With r2SCAN+rVV10, we obtain for NaTaWN₄ (Pnma, orthorhombic) a total magnetic moment per atom of 0.00 μ_B/atom.

Calculations on MgAl2SnSb4 (I-42m) with r2SCAN+rVV10 yield a total magnetic moment per atom of 0.00 μ_B/atom.

With DFT (r2SCAN), we obtain for BaTe₂O₇ (P2/c, monoclinic) a total magnetic moment per atom of 0.00 μ_B/atom.

Calculations on Ni₉N (P4/mmm, tetragonal) with DFT (r2SCAN) (remark: the magnetic order is undecided) yield a total magnetic moment per atom of 0.54 μ_B/atom.

Calculations on Bi4Te5 (P21/m) with r2SCAN+rVV10 yield a total magnetic moment per atom of 0.00 μ_B/atom.

Calculations on FeRu₂Pd (P6̄m2, hexagonal) with DFT (r2SCAN) yield a total magnetic moment per atom of 0.00 μ_B/atom.

Calculations on FeSc₂TaS₆ (I4̄m2, tetragonal) with r2SCAN+rVV10 (remark: the magnetic order is undecided) yield a total magnetic moment per atom of 0.00 μ_B/atom.

With DFT (r2SCAN), we obtain for Fe₅B₁₂N₁₂S₅ (C2/m, monoclinic) a total magnetic moment per atom of 0.00 μ_B/atom.

With DFT (r2SCAN), we obtain for Ga₅Ge₂ (Cmce, orthorhombic) a total magnetic moment per atom of 0.00 μ_B/atom.

Calculations on YZr₂Te₃ (P6̄m2, hexagonal) with r2SCAN+rVV10 yield a total magnetic moment per atom of 0.00 μ_B/atom.

Calculations on CaRu₂ (Fd3̄m, cubic) with DFT (r2SCAN) yield a total magnetic moment per atom of 0.63 μ_B/atom.

With r2SCAN+U, we obtain for WO(BO₃) (Cmm2, orthorhombic) a total magnetic moment per atom of 0.00 μ_B/atom.